Task: estimate the r2SCAN result for CrFeRu₂ [P4/mmm].
Answer: resistivity × MFP, worst axis 7.12 ×10⁻¹⁶ Ω m² and degree of spin polarization of the current -7 %

Task: estimate the r2SCAN result for Rb₇NaZn₂O₆ [P-1].
Answer: G-modulus 11.7 GPa, elastic modulus (E) 31.1 GPa, Poisson's ratio ν 0.33, D_calc 4.18 g/cc, B 29.8 GPa and A^U 1.1

Q: What does r2SCAN give for Ho6Zn23 [Fm-3m]?
A: The optical dielectric constant (real part, 633 nm) is -4.3 and the ε2 at 633 nm is 25.

Task: estimate the r2SCAN result for FeNi₁₄P [P4/mmm].
Answer: average net Bader charge per Fe atom 0.51 e, average net Bader charge per Ni atom -0.01 e and average net Bader charge per P atom -0.39 e

Q: What does r2SCAN give for CoAu₂Zn₅ [I4/mmm]?
A: The EFG Vzz (Co) is 0.71 ×10²¹ V/m², the electric field gradient asymmetry η at the cobalt nucleus is 0.55, the magnitude of the Co quadrupole coupling constant is 7.18 MHz and the highest nuclear quadrupole resonance frequency of cobalt is 1.49 MHz.

Task: estimate the r2SCAN result for SrMg₂GeSi [I4mm].
Answer: first-neighbor distance r(Ge–Si) 2.51 Å, first-neighbor distance r(Mg–Si) 2.73 Å and first-neighbor distance r(Sr–Ge) 3.42 Å

Q: What does r2SCAN shifted to the HSE06 gap give for LiAgC₂ [P-6m2]?
A: The computed optical absorption onset relative to Eg is 1.06 eV, the threshold energy for direct absorption of 10 per micrometer is 3.35 eV, the direct absorption coefficient at 589 nm is 0.00 per μm and the theoretical maximum power conversion efficiency of a 0.5 μm thick solar cell from direct absorption is 1.4 %.

Task: estimate the r2SCAN+rVV10 result for Zn₂(O₂)F₄ [Cm].
Answer: electron effective mass parallel to the layers 3.9 m_0, electron DOS mass mde 6.8 m_0, 300 K effective density of conduction-band states NC 4.4e+20 cm^-3, energy separation to the next conduction band of the same spin 0.33 eV, effective mass of a hole (m*h) 9.2 m_0 and in-plane hole mass 6.2 m_0

Task: estimate the r2SCAN result for SbP₄O₁₂ [P2₁].
Answer: average Bader volume of Sb 13.3 Å3, average Bader volume of P 2.9 Å3 and average Bader volume of O 16.8 Å3

Task: estimate the r2SCAN result for CaRhIr₂Ga₄ [R-3m].
Answer: L* 79, a* -4, color parameter b* 8 and CIELAB chroma C* 9

Task: estimate the r2SCAN+U result for K₂PbUCl₈ [P2/m].
Answer: valence band effective density of states Nv at 300 K 9.1e+19 cm^-3, VB1–VB2 splitting in the spin channel of the VBM 0.09 eV and absolute VBM↑–VBM↓ separation 0.18 eV

Task: estimate the r2SCAN result for Sr2Pd5Ga4 [Fmmm].
Answer: magnitude of the Ga quadrupole coupling constant 35.4 MHz and highest nuclear quadrupole resonance frequency of gallium 18.2 MHz